Simulation summary

Task: estimate the r2SCAN+SOC result for triclinic intermetallic Pd7Al [No. 2].
Answer: N(E) within ~0.2 eV of E_F 1.135 states/eV per atom

Task: estimate the DFT-r2SCAN result for cubic intermetallic CdSnBi2 [No. 225] (under 3 GPa).
Answer: N(E) within ~0.2 eV of E_F 0.528 states/eV per atom and average v_F 9.334 10⁵ m/s

Q: What does DFT-HSE06 give for tetragonal intermetallic MnCo2Ni [No. 119]?
A: The N(E) within ~0.2 eV of E_F is 0.362 states/eV per atom, the spin polarisation near the Fermi level is -43.95 % and the maximum local spin moment is 3.728 μ_B.

Task: estimate the DFT-r2SCAN result for cubic intermetallic VMnFeZn [No. 216] (remark: doubtful).
Answer: N(E) within ~0.2 eV of E_F 0.439 states/eV per atom, average v_F 4.013 10⁵ m/s, spin polarisation near the Fermi level 18.12 % and maximum local spin moment 3.408 μ_B

Task: estimate the DFT-HSE06 result for tetragonal In2O2Te [No. 139].
Answer: N(E) within ~0.2 eV of E_F 0.151 states/eV per atom

Q: What does SOGGA give for monoclinic SbBN2 [No. 11] (remark: doubtful)?
A: The N(E) within ~0.2 eV of E_F is 0.095 states/eV per atom.

Q: What does DFT-r2SCAN give for A15 Ti3Ir (ε = +2% along [001], all other strain components zero)?
A: The N(E) within ~0.2 eV of E_F is 1.256 states/eV per atom, the energy relative to the unstrained structure is 3.514 meV per atom and the uniaxial stress (tension positive) is 3.655 GPa.

Task: estimate the AM05 result for trigonal HfNb3C2P2 [No. 156].
Answer: N(E) within ~0.2 eV of E_F 0.245 states/eV per atom

Q: What does r2SCAN+SOC give for Cd3Sn2Se2Te3 [C2/m] (+1.5% biaxial strain in the (001) plane, other dimensions held)?
A: The N(E) within ~0.2 eV of E_F is 0.067 states/eV per atom.

Q: What does DFT-HSE06 give for tetragonal scandium titanium bismuth antimonide (Sc2Ti2BiSb) [No. 107]?
A: The N(E) within ~0.2 eV of E_F is 0.676 states/eV per atom.

Q: What does rev-vdW-DF2 give for β-In2Se3?
A: The N(E) within ~0.2 eV of E_F is 0.142 states/eV per atom.

Q: What does DFT-r2SCAN give for rhombohedral intermetallic BaNiCu2 [No. 160] ((0001) in-plane biaxial strain of -1%)?
A: The N(E) within ~0.2 eV of E_F is 0.554 states/eV per atom, the average v_F is 4.953 10⁵ m/s, the energy relative to the unstrained structure is 2.709 meV per atom and the average of the two in-plane principal stresses (tension taken as positive) is -1.860 GPa.

Task: estimate the DFT-HSE06 result for tetragonal intermetallic SrMg2Ag4 [No. 139] (remark: doubtful).
Answer: N(E) within ~0.2 eV of E_F 0.219 states/eV per atom

Task: estimate the DFT-r2SCAN result for tetragonal yttrium rhodium carbide (YRhC) [No. 131] (fixed YCoC cell).
Answer: N(E) within ~0.2 eV of E_F 0.441 states/eV per atom, Voigt–Reuss–Hill shear modulus 66.47 GPa, Young's modulus (Voigt–Reuss–Hill average) 179.6 GPa, elastic stiffness coefficient c11 594.3 GPa, elastic stiffness coefficient c12 106.0 GPa and elastic stiffness coefficient c13 133.2 GPa

Q: What does DFT-PBEsol give for Ti2Mn2Co2AlGe [P-4m2] (on the lattice of Ti2Mn2Ir2AlGe)?
A: The N(E) within ~0.2 eV of E_F is 1.024 states/eV per atom, the spin polarisation near the Fermi level is -68.60 % and the maximum local spin moment is 0.436 μ_B.

Task: estimate the MVS result for hexagonal zinc germanide (Zn3Ge) [No. 194] (fixed Cu3Ge cell).
Answer: N(E) within ~0.2 eV of E_F 0.316 states/eV per atom

Task: estimate the DFT-r2SCAN result for orthorhombic intermetallic HfRh5 [No. 65] (+3% (100) biaxial strain, out-of-plane dimension fixed).
Answer: N(E) within ~0.2 eV of E_F 1.134 states/eV per atom and average of the two in-plane principal stresses (tension taken as positive) 14.00 GPa

Q: What does r2SCAN-L give for rhombohedral BaScB2O6 [No. 148] (uniaxial strain ∥ [1-100]: -1%)?
A: The N(E) within ~0.2 eV of E_F is 0.517 states/eV per atom.

Q: What does DFT-PBEsol give for ScZrBi [I4/mmm] (-4.5% biaxial strain in the (110) plane, other dimensions held)?
A: The N(E) within ~0.2 eV of E_F is 0.876 states/eV per atom, the energy relative to the unstrained structure is 72.49 meV per atom and the average of the two in-plane principal stresses (tension taken as positive) is -12.39 GPa.

Q: What does AM05 give for Mo3Co3Ag2 [Pmm2]?
A: The N(E) within ~0.2 eV of E_F is 1.098 states/eV per atom, the spin polarisation near the Fermi level is -23.44 % and the maximum local spin moment is 1.419 μ_B.

Q: What does DFT-r2SCAN give for monoclinic intermetallic TiNb4 [No. 12]?
A: The N(E) within ~0.2 eV of E_F is 1.347 states/eV per atom, the Voigt–Reuss–Hill shear modulus is 35.09 GPa, the Young's modulus (Voigt–Reuss–Hill average) is 98.20 GPa, the Poisson's ratio from the Hill-averaged bulk and shear moduli is 0.399, the longitudinal wave velocity of the polycrystalline aggregate is 5.168 km/s and the S-wave velocity of the polycrystalline material is 2.118 km/s.

Q: What does DFT-HSE06 give for orthorhombic intermetallic Ta9Cu [No. 65] (under 4.5 GPa)?
A: The N(E) within ~0.2 eV of E_F is 0.842 states/eV per atom.

Task: estimate the v2-sregTM result for Ta4Mn [I4/m].
Answer: N(E) within ~0.2 eV of E_F 0.822 states/eV per atom

Q: What does DFT-PBEsol give for orthorhombic intermetallic Pt3Sn [No. 59] (fixed Ni3Sn cell)?
A: The N(E) within ~0.2 eV of E_F is 0.324 states/eV per atom.